{"compound": "low-density amorphous InGaZnO4 (5.53 g/cm³)", "system": "In atom (bonded to 5 O; to 6 O without the defect; 2.50 Å from the defect) at an O vacancy (charge +2; the missing O was bonded to 2 In and 1 Ga; nearest metals In at 2.4 Å, In at 2.5 Å, Ga at 2.9 Å, Ga at 3.0 Å and Zn at 3.1 Å)", "method": "HSE06 on r²SCAN geometries", "remark": "such values missed their lab check, which had only other elements; a learned potential made the glass", "¹¹⁵In NMR quadrupolar coupling parameter C_Q [MHz]": 387}